DFT results

Within r²SCAN, Pb₇Sn₃ in C2/m, No. 12 ((001)-plane biaxial strain: +1%) is found to have a lowest ω_opt(Γ) (< 0 if imaginary) of 19.18 cm^-1.
Within SevenNet-l3i5 (machine-learned potential), Ru2O3 in C2/c is found to have a lowest ω_opt(Γ) (< 0 if imaginary) of 39.53 cm^-1.
Mg₃STe₂ in Imm2, No. 44 was studied in BEEF-vdW, where its lowest ω_opt(Γ) (< 0 if imaginary) equals 68.83 cm^-1.
SrNiZnGa in R3m was studied in PBEsol, where its lowest ω_opt(Γ) (< 0 if imaginary) equals 73.03 cm^-1.
Within PBEsol, Sn5SSe2Te2 in R3m is found to have a lowest ω_opt(Γ) (< 0 if imaginary) of 13.55 cm^-1.
Within PBEsol, wolframite-type scandium niobate (uniaxial strain ∥ [001]: +2%) is found to have a lowest ω_opt(Γ) (< 0 if imaginary) of 132.4 cm^-1, an average electronic part of the relative permittivity of 5.494 and an orientationally averaged refractive index in the long-wavelength limit of 2.344.
Within PBEsol, LuO2 in Immm is found to have a lowest ω_opt(Γ) (< 0 if imaginary) of -117.2 cm^-1.
Within SevenNet-l3i5 (machine-learned potential), CrGe₂ in P6₂22, No. 180 is found to have a lowest ω_opt(Γ) (< 0 if imaginary) of 90.77 cm^-1.
Within PBEsol, La₂Y₂O₄TeSe in Amm2, No. 38 ((001)-plane biaxial strain: -2%) is found to have a lowest ω_opt(Γ) (< 0 if imaginary) of 73.83 cm^-1, an average electronic part of the relative permittivity of 6.803 and an orientationally averaged refractive index in the long-wavelength limit of 2.608.
F (fluorine) in P6₃/m, No. 176 (at p = 2 GPa) was studied in r2SCAN+D3(BJ), where its lowest ω_opt(Γ) (< 0 if imaginary) equals -81.59 cm^-1.
Within PBEsol, Cs₂Pd₂PtSe₄ in Fmmm, No. 69 is found to have a lowest ω_opt(Γ) (< 0 if imaginary) of 44.39 cm^-1.
WCl₆ (tungsten hexachloride) in R3̄, No. 148 (at p = 4 GPa) was studied in rVV10, where its lowest ω_opt(Γ) (< 0 if imaginary) equals 103.1 cm^-1.